First-principles data

Calculations on the reaction Si-Si + HBr → Si-Br + H-Si of one molecule with one Si-Si bond in amorphous H12Si108 (a-Si:H, 10 at.% H) (at a representative 2.29 Å bond whose attacked Si binds 1 H and 3 Si and whose leaving Si binds 4 Si at 103°, 113° and 123° to the bond) with PBE0-D3(BJ) on r²SCAN+rVV10 geometries (remark: barely checked against measurements; a learned potential made the glass; some cells of the glass have a lower form; probably about 0.2 eV too low, to judge by coupled cluster on molecules; the attacked bond doesn't fully break) yield a transition-state energy (relative to the free gas and the empty glass) of 0.88 eV. With rev-vdW-DF2 on r²SCAN+rVV10 geometries, we obtain for the reaction Si-O + H2S → Si-SH + H-O of one molecule with one Si-O bond in F-doped silicon oxide (SiOF) with 7 at.% F (amorphous Si36F8O68 model) (for one representative 1.62 Å Si–O bond, attacked Si coordinated by 4 O, leaving O by 2 Si, Si–O–Si angle 142°) (remark: barely checked against measurements; the glass is a bond-switching model; probably about 0.2 eV too low, to judge by coupled cluster on molecules) a transition-state energy (relative to the free gas and the empty glass) of 2.09 eV and an activation barrier (from the molecule's lowest state beside the bond) of 2.53 eV. Calculations on the reaction Si-O + CH3OH → Si-OCH3 + H-O of one molecule with one Si-O bond in non-crystalline La2Si2O7 (minimum encountered when sampling such bonds) with rev-vdW-DF2 on r²SCAN+rVV10 geometries (remark: barely checked against measurements; a learned potential made the glass; probably about 0.2 eV too low, to judge by coupled cluster on molecules; the search is unsure in glasses with a metal; the molecule may have easier ways to react) yield a transition-state energy (relative to the free gas and the empty glass) of 0.08 eV. Calculations on the reaction CoCp(CO)2 → Co(C5H5)(CO)* + CO* (dissociative adsorption) on Ti(0001) clean surface (surface cell area 1.19 nm²) with rev-vdW-DF2//r²SCAN+rVV10 (remark: r2SCAN+rVV10 missed its lab check on barriers; its electronic state is in doubt; r2SCAN+rVV10's magnetism here may be an artefact) yield a transition-state energy (relative to the separated reactants) of -6.83 eV and a reverse barrier of 0.08 eV. Calculations on the reaction Si-O + H2S → Si-SH + H-O of one molecule with one Si-O bond in BPSG oxide with atomic ratios B/Si = 3/14 and P/Si = 2/14 (simulation cell Si28B6P4O75) (for one representative 1.62 Å Si–O bond, attacked Si coordinated by 4 O, leaving O by 2 Si, Si–O–Si angle 143°) with r²SCAN on r²SCAN+rVV10 geometries (remark: barely checked against measurements; the glass is a bond-switching model; probably about 0.2 eV too low, to judge by coupled cluster on molecules) yield a transition-state energy (relative to the free gas and the empty glass) of 2.44 eV and an activation barrier (from the molecule's lowest state beside the bond) of 1.72 eV. With r²SCAN+rVV10, we obtain for the reaction O-Co(C5H5)* + NH3 → O-Co(NH2)* + CpH (co-reactant's ligand exchange; following O-H* + CoCp2 → O-Co(C5H5)* + CpH; the grafted Co is bonded to one O and one OH of the surface) on hydroxylated α-cristobalite SiO2(101) with 4.9 single silanols per nm² (surface cell area 1.63 nm²) (remark: this method missed its lab check on barriers; a spin crossing wasn't calculated; its electronic state is in doubt; the reference surface isn't in its lowest form) a transition-state energy (relative to the separated reactants) of 0.25 eV. Calculations on the reaction O-H* + WF6 → O-WF5* + HF (first ligand exchange) on hydroxylated β-Ga2O3(010) surface (5.8 terminal OH nm⁻², 5.8 bridging OH nm⁻²) (surface cell area 1.37 nm²) with rev-vdW-DF2//r²SCAN+rVV10 (remark: r2SCAN+rVV10 missed its lab check on barriers; a higher saddle may lie on the way; a lower path may exist) yield a transition-state energy (relative to the separated reactants) of -0.18 eV, a reverse barrier (from an intermediate) of 0.73 eV and an overall barrier (largest rise from any state to a later one, desorption included) of 0.58 eV. Calculations on the reaction N2H4(g) → NH2* + NH2* (dissociative adsorption; NH2 goes to the Al adatom and NH2 to the Al rest atom) at an adatom and the nearest rest atom (bare Al and bare Al) on clean AlN(0001)-2×2 with Al adatoms (1.00 nm² cell) with HSE06-D3(BJ)//r²SCAN+rVV10 (remark: r2SCAN+rVV10 missed its lab check on barriers) yield a transition-state energy (relative to the separated reactants) of -1.16 eV and a reverse barrier of 3.81 eV.